Computed values

hybrid DFT (HSE06) gives the (10-10) surface of La2Cu3Si in P63/mmc (14.3 Å film) a DOS within ~0.2 eV of EF of 0.476 states/eV per atom.
DFT (r2SCAN) gives rhombohedral Cs₃Rb₂AuBiSb in R3m (remark: doubtful) a direction-averaged hole mass mh (harmonic mean) of 1.027 m_e.
optB88-vdW gives Co at the Ir position (Co(Ir)) in cubic Ti₆IrPd intermetallic in Pm3̄ (1 in 4) a DOS within ~0.4 eV of EF of 1.415 states/eV per atom.
DFT (r2SCAN) predicts that Au at the Cd position (Au(Cd)) (site 2 of 3) in rhombohedral ScCd₃InO₆ (scandium cadmium indium oxide) in R3m (1 in 12) has a substitution energy of 3.67 eV.
DFT (PBEsol) gives the (100) surface of tetragonal Hf₂Rh₂Au intermetallic in P4/mbm (11.0 Å film) a WF of 3.90 eV.
MACE-MPA-0 (machine-learned potential) predicts that tetragonal ScZrTi₂P₂ (scandium zirconium titanium phosphide) in I4mm has a bulk modulus B0 of 142 GPa.
vdW-DF gives a monoclinic SnGe₂Te₆(110) slab in C2/c (8.7 Å film) a WF of 5.18 eV.
DFT (r2SCAN) gives a neutral N vacancy (V(N)) (next to 3 Hf and 3 Y) in trigonal Y₂HfN₃ (yttrium hafnium nitride) in P3̄m1 (24-atom cell) an avg. 1NN radial relaxation around the defect (+ outward, − inward) of 0.059 angstrom and a maximum host-atom displacement of 0.076 angstrom.
DFT (PBEsol) gives a neutral Pd vacancy (V(Pd)) (site 1 of 5) in tetragonal NbPd₁₄Au intermetallic in P4/mmm (32-atom cell) a DOS within ~0.4 eV of EF of 1.117 states/eV per atom.
EV93 gives Sb substituting for Mg (site 2 of 2) in Mg3V2O8 in Cmce (1 in 6) a calculated widest gap in the density of states around EF of 1.371 eV and a calculated highest occupied to lowest unoccupied eigenvalue gap of 0.000 eV. When undoped Mg3V2O8 (Cmce) is measured, the optical gap is 3.85 eV (fundamental absorption boundary, optical absorption).
WC gives Ge substituting for Ga in TiPt2Ga in Pmmn (1 in 8) (remark: doubtful: it includes the strain energy of another functional's geometry) a substitution energy of 0.55 eV.
DFT (r2SCAN) predicts that tetragonal Au₃In₄Sn₂ intermetallic in I4̄m2 has an a of 4.671 angstrom and a c of 19.95 angstrom.
DFT (PBEsol) predicts that neutral antisite Ga on the P sublattice (Ga(P)) (site 2 of 2) in triclinic InGa₇P₂As₆ in P1 (32-atom cell, from the pure elements) (remark: doubtful) has a formation energy of 1.90 eV.
DFT (r2SCAN) gives triclinic MgHgZn₂Te₃Se in P1 a direction-averaged hole mass mh (harmonic mean) of 0.243 m_e, a G_VRH of 19.08 GPa, a polycrystalline Young's modulus (Hill) of 50.33 GPa, a ΔE_mix vs. I4̄ MgHgZn₂Te₄ and I4̄ MgHgZn₂Se₄ of 8.679 meV atom⁻¹, a VRH Poisson's ratio of 0.319 and a longitudinal wave speed cL in a polycrystal of 3.549 km/s.
DFT (PBEsol) predicts that the (010) surface of Ag2NiGaF8 in Cmmm (3.7 Å film) has a surface energy σ of 0.15 J/m^2.
DFT (PBEsol) gives Mo at the Gd position (Mo(Gd)) (site 2 of 2) in cubic Gd₂O₃ (1 in 16) an a of 10.66 angstrom, an average distance from the dopant site to its 6 nearest neighbors of 2.171 angstrom and a relative variation of the volume per atom of -1.613 %.
HSE06+D3(BJ) predicts that V substituting for Nb in NbReS4 in P-1 (1 in 6) (remark: doubtful: the cells may differ in a second way, such as a distortion that only some of them made, so their differences needn't come from the stated change) has a DOS within ~0.4 eV of EF of 0.118 states/eV per atom.
hybrid DFT (HSE06) gives In at the Sr position (In(Sr)) in cubic perovskite SrTiO₃ (1 in 8) a calculated widest gap in the density of states around EF of 1.145 eV, a calculated highest occupied to lowest unoccupied eigenvalue gap of 1.048 eV, a total magnetic moment per cell of 1 μB and a highest spin magnetic moment among all atomic sites of 0.540 μB. Experimentally, undoped SrTiO3 (Pm-3m) has a band gap of 3.2 eV (298 K).
DFT (r2SCAN) gives orthorhombic ZnGeSbAs in I2₁2₁2₁ a transverse acoustic velocity vT in polycrystalline form of 2.598 km/s and a θD from the mean sound velocity of 292.4 K.
optB88-vdW predicts that a nanosheet of rhombohedral VSn₂Se₆ (vanadium tin selenide) in R3̄ (2 layers) has a WF of 5.97 eV.
optPBE-vdW predicts that the neutral O self-interstitial (Oᵢ) in orthorhombic NiO₂F in C222₁ (32-atom cell, from the pure elements) (remark: doubtful: it includes the strain energy of another functional's geometry) has a formation energy of 2.60 eV.
DFT (PBEsol) predicts that Mg at the Hf position (Mg(Hf)) (4-fold site) in tetragonal Hf₃Ge₂ (hafnium germanide) in P4/mbm (1 in 18) has a substitution energy of 1.06 eV.
DFT (PBEsol) predicts that SrGaSb in Pnma (remark: without LO-TO splitting) has an ω_max(Γ) of 189 cm⁻¹.
PET-MAD-S 1.6 (machine-learned potential) gives orthorhombic Sc₄SbP₂S in Cmmm a transverse acoustic velocity vT in polycrystalline form of 3.874 km/s and a θD from the mean sound velocity of 468.7 K.
r2SCAN+D3(BJ) predicts that orthorhombic Ba₂Pt₃ intermetallic in Cmce has an average volume per atom of 24.7 A^3/atom.
DFT (r2SCAN) predicts that a nanosheet of orthorhombic PdS₂ (2 layers) has an ionisation energy of 5.32 eV.
vdW-DF gives Au substituting for Fe in WFe4Zn in F-43m (1 in 16) a DOS within ~0.4 eV of EF of 0.896 states/eV per atom, a spin polarisation in the vicinity of the Fermi level of -7.30 %, a total magnetic moment per cell of 23.32 μB and a highest spin magnetic moment among all atomic sites of 1.798 μB.
r2SCAN+rVV10 predicts that Co at the Ir position (Co(Ir)) in tetragonal SrCaIr₂Si₂ (strontium calcium iridium silicide) in P4mm (1 in 8) has a DOS within ~0.4 eV of EF of 0.446 states/eV per atom.
DFT (r2SCAN) predicts that a neutral Y-on-Zn antisite in Y3Zn2Si4 in C2/m (27-atom cell, from the pure elements) has a formation energy of 3.45 eV.
PBEsol+D3(BJ) gives orthorhombic GaAl₄Se₇ (gallium aluminum selenide) in Pmn2₁ (remark: doubtful: the average over energy may be far from the value at the Fermi level itself, and can even change the other way) a DOS within ~0.4 eV of EF of 0.229 states/eV per atom.
LDA (VWN) predicts that orthorhombic RuIrO₄ (ruthenium iridium oxide) in Cmmm has a DOS within ~0.2 eV of EF of 0.469 states/eV per atom.
hybrid DFT (HSE06) gives monoclinic ordered Mg₀.₅Zn₀.₅S in Cm a density of 3.001 g/cc, a ⟨dNN⟩ of 2.376 angstrom, an a of 12.75 angstrom, a cell parameter along the b axis of 7.849 angstrom, a c of 9.321 angstrom and a cell angle beta (conventional cell) of 133.1 degrees.